First-principles data

Q: What does ωB97X-D3(BJ) give for the gas-phase abstraction W((CH3)3CN)2(N(CH3)2)2 + H → W(CH3C(CH2)(CH3)N)((CH3)3CN)(N(CH3)2)2 + H2?
A: The first product's Hirshfeld charge on tungsten is 0.65 e, the H–H bond distance (new bond, second product) is 0.76 Å and the Mayer bond order (MBO) of the H–H bond formed in the second product is 1.00.